Fe2Pt2Ni3 intermetallic (space group #65)
functional: PET-OMat-S (machine-learned potential)
volume: 12.3 A^3/atom

InYS2 (indium yttrium sulfide) (space group #67)
functional: GGA-PBEsol
volume: 21.5 A^3/atom

RuGe (ruthenium germanide) (space group #12)
functional: rVV10
volume: 16.0 A^3/atom

Sr3Cu2O5 (space group Immm)
functional: MACE-MPA-0 (machine-learned potential)
volume: 14.4 A^3/atom